First-principles data

ordered Hf₀.₅Zr₀.₅O₂ [Pc, monoclinic], C_{O}–La_{Zr} center, an ordered alloy, in its lowest form at each charge by HSE (remark: the supercell may bias an open shell's anisotropy; a charge isn't stable at this strain; not checked against measurements) → ΔE_form (+2% biaxial strain, (001) plane, q = 0) -448 meV, formation energy change ΔE_form of the defect in charge state 0 (uniaxial stress ∥ [100], +1% strain) -95 meV
gallium(III) nitride, F_{N}–Mn_{Ga} center, in its lowest form at each charge by HSE (remark: it may have changed its form; a charge isn't stable at this strain; not checked against measurements) → strain-induced shift in formation energy under +2% in-plane biaxial strain on (001), q = -1, E_F = E_VBM -422 meV
θ-aluminium oxide, Ga_{Al}–Hf_{Al} center, in its lowest form at each charge by HSE (remark: it may have changed its form; not checked against measurements) → strain-induced shift in formation energy under +2% in-plane biaxial strain on (001), q = -1, E_F = E_VBM -538 meV